Computed values

According to PBE, a Sr2TiSnO6(100) slab (space group P4/mbm, no. 127) (thickness t = 8.5 Å) has a conduction band minimum below the vacuum level of 3.98 eV.
According to PBE+D3, an ordered In0.5Ga0.5Sb(11-20) slab (space group P3m1, no. 156) (thickness t = 8.9 Å) has a conduction band minimum below the vacuum level of 3.79 eV.
At the r2SCAN level, a SnPtTe4(110) slab (space group Imma, no. 74) (thickness t = 11.4 Å) shows a conduction band minimum below the vacuum level of 4.80 eV.
At the PBEsol level, a (001)-oriented surface of magnesium metastannate (MgSnO3) (space group C2/m, no. 12) (thickness t = 12.0 Å) shows a conduction band minimum below the vacuum level of 5.03 eV.